First-principles data

A Cl atom (in Cl2Zr; bonded to Zr; one of 2 alike) of the adsorbed product of the step O-H* + O-ZrCl3* → (O)2ZrCl2* + HCl (earlier: ZrCl4 binds at O-H and loses Cl as HCl) on silanol-terminated SiO₂ (α-cristobalite, (101) face) with 4.9 single ≡Si–OH sites per nm² (adsorbed at an areal density of 0.61/nm²) was studied in HSE06 ΔSCF on r²SCAN+rVV10 geometries (remark: its lab check passed, but had no case like this; the product may have lower forms), where its E_B(Cl 2p3/2) (adsorbate-free surface E_vac = 0, calibrated to one experimental line) equals 205.02 eV.